S substitution for Ru at the coincidence-lattice interface between RuAl(110) and O-terminated α-quartz SiO2(0001), solute coverage 1 atom per 1.26 nm², 10:6 coincidence cell, 0° rotation, SiO2 strained 1.1% and -1%; DFT (PBEsol) (remark: not checked against measurements; an idealized interface, with no sites tried inside the SiO2; the partner has distorted; the interface was relaxed in a higher electronic state); segregation energy at the most stable site, relative to a substitutional site in bulk RuAl (negative = favorable segregation) -3.62 eV
P incorporated on an interfacial Ru lattice site in a commensurate RuAl(110)/Ti(0001) heterostructure, 1 solute per 1.26 nm², 10:18 surface unit cell match, twist angle 5.3°, Ti strain -2.2% and -4.2%; DFT (r2SCAN) (remark: not checked against measurements; an idealized interface, with no sites tried inside the Ti); segregation energy at the most stable site, relative to a substitutional site in bulk RuAl (negative = favorable segregation) -0.33 eV
Ta substituting for Ru at the coincidence interface of RuAl(110) with Ti-terminated TiN(111), substituting on the most compressed Ru site, one solute atom per 1.64 nm², matched at 13:21 surface cells, rotated by 11.3°, TiN strained by 1.7% and -1.2%; DFT (r2SCAN) (remark: not checked against measurements; an idealized interface, with no sites tried inside the TiN); energy of the segregated solute minus that of the solute on a substitutional site in bulk RuAl 0.49 eV
substitutional Mn on the Ru sublattice at the Σ7 (321)/[-111] STGB in CsCl-type RuAl, solute on the Ru site 1.4 Å away from the interface plane, boundary area of 1.00 nm² per solute atom; DFT (r2SCAN) (remark: not checked against measurements); energy of the segregated solute minus that of the solute on a substitutional site in bulk RuAl -0.15 eV